DFT results

crystal  method  remark  result
P63/mmc NiSb(10-10) on Fm-3m HfN(100)  r2SCAN+rVV10  -  work of separation per unit area 1.60 J/m²; shortest nearest-neighbour distance across the interface 2.86 angstrom; work function difference (NiSb minus HfN) 2.55 eV
TaS2(0001) on top of MoB(001)  r2SCAN+rVV10  -  work of separation per unit area 1.30 J/m²; shortest nearest-neighbour distance across the interface 1.94 angstrom; work function difference (TaS2 minus MoB) 1.44 eV
Im-3m K(100) on Pm-3m Pd3Sn(100)  r2SCAN+rVV10  -  work of separation per unit area 1.41 J/m²; shortest nearest-neighbour distance across the interface 3.09 angstrom; work function difference (K minus Pd3Sn) -2.83 eV
P63/mmc La(0001) on Fm-3m BaF2(111)  r2SCAN+rVV10  this method failed a lab check: work of separation  work of separation per unit area 0.524 J/m²
Pm-3n Nb3Ge(100) on P63/mmc BN(0001), fit 2  r2SCAN+rVV10  this method failed a lab check: work of separation  work of separation per unit area 0.522 J/m²
P63/mmc AuSn(0001) on P63/mmc BN(0001)  r2SCAN+rVV10  this method failed a lab check: work of separation  work of separation per unit area 0.436 J/m²
CaF2(110) on top of LaFeO3(100)  r2SCAN+rVV10  -  work of separation per unit area 1.15 J/m²; shortest nearest-neighbour distance across the interface 2.23 angstrom; interface dipole -0.878 eV
Fm-3m Ni(100) on P42/nmc ZrO2(001)  r2SCAN+rVV10  this method failed a lab check: work of separation  work of separation per unit area 2.08 J/m²
KF(100) on top of cubic ZnS(110), fit 2  r2SCAN+rVV10  -  work of separation per unit area 0.371 J/m²; shortest nearest-neighbour distance across the interface 2.04 angstrom; interface dipole -2.29 eV
TiS2(0001) on top of HfSiO4(100)  r2SCAN+rVV10  -  work of separation per unit area 0.396 J/m²; shortest nearest-neighbour distance across the interface 2.89 angstrom; interface dipole -0.212 eV
cubic CdS(110) on top of CaPtO3(110)  r2SCAN+rVV10  -  work of separation per unit area 1.12 J/m²; shortest nearest-neighbour distance across the interface 2.13 angstrom; interface dipole -0.427 eV
Ag(100) on top of LiF(100)  r2SCAN+rVV10  this method failed a lab check: work of separation  work of separation per unit area 0.470 J/m²
MgAl2O4(110) on top of BaMgF4(010)  r2SCAN+rVV10  -  work of separation per unit area 0.999 J/m²; shortest nearest-neighbour distance across the interface 1.82 angstrom; interface dipole 0.838 eV
P63/mmc MnAs(10-10) on Pm-3m SrTiO3(110)  r2SCAN+rVV10  this method failed a lab check: work of separation  work of separation per unit area 0.672 J/m²
CaO(100) on top of Ca3PN(100)  r2SCAN+rVV10  -  work of separation per unit area 0.841 J/m²; shortest nearest-neighbour distance across the interface 2.32 angstrom; interface dipole -0.644 eV
Ir(111) on top of tetragonal GeO2(100)  r2SCAN+rVV10  this method failed a lab check: work of separation  work of separation per unit area 1.23 J/m²
BaF2(110) on top of cubic GaN(110)  r2SCAN+rVV10  -  work of separation per unit area 1.18 J/m²; shortest nearest-neighbour distance across the interface 2.09 angstrom; interface dipole -3.30 eV
SrHCl(001) on top of Rb2HgO2(001)  r2SCAN+rVV10  -  work of separation per unit area 0.203 J/m²; shortest nearest-neighbour distance across the interface 3.34 angstrom; interface dipole 0.620 eV
Pm-3m Sc3InN(111) on P63mc AlN(0001)A  r2SCAN+rVV10  this method failed a lab check: work of separation  work of separation per unit area 4.18 J/m²
YP(100) on top of AlAs(100)  r2SCAN+rVV10  this method failed a lab check: work of separation  work of separation per unit area 1.32 J/m²
W(110) in contact with B-type pentoxide-structured Nb2O5(100)  r2SCAN+rVV10  this method failed a lab check: a work of adhesion's change between two substrates  interface separation energy 2.41 J/m²; work of adhesion (capped at twice the metal surface energy) 2.41 J/m²; contact angle θ 113 degrees
Mo(110) in contact with orthorhombic perovskite-structured NaTaO3(120)  r2SCAN+rVV10  this method failed a lab check: a work of adhesion's change between two substrates  interface separation energy 1.63 J/m²; work of adhesion (capped at twice the metal surface energy) 1.63 J/m²; contact angle θ 121 degrees
perovskite CaSnO3(010) on top of SrZnF4(001)  r2SCAN+rVV10  -  work of separation per unit area 1.70 J/m²; shortest nearest-neighbour distance across the interface 2.05 angstrom; interface dipole -0.952 eV
cubic CuI(110) on top of CdZnTe2(001) [zincblende (100)]  r2SCAN+rVV10  -  work of separation per unit area 0.192 J/m²; shortest nearest-neighbour distance across the interface 2.60 angstrom; interface dipole 0.114 eV